Computed values

Crystal	Case	Theory	Remark	Photon energy at which the O K-edge absorption cross section first reaches 0.25 Mb [eV]	Spectral centroid Ec of the oxygen K-edge absorption in the range 528 to 548 eV [eV]	O K-edge XAS peak position (1st of 4 peaks) [eV]	O K-edge NEXAFS peak energy (2nd peak out of 4) [eV]	O K-edge absorption peak energy (3rd of 4 peaks) [eV]	X-ray absorption peak energy Ep (O K edge, 4th of 4 peaks) [eV]
low-density a-InGaZnO₄ (ρ = 5.24 g/cm³)	O atom (neighbours Ga at 1.81 Å (which has 4 O), Zn at 1.93 Å (4 O), In at 2.04 Å (5 O)), defect-free quenched configuration #5, spectral broadening 1 eV, measured ZnO peak used as the energy calibration standard	LAK with a full core hole on r²SCAN geometries	such values missed their lab check; a learned potential made the glass	532.17	538.65	534.1	535.9	537.5	540.3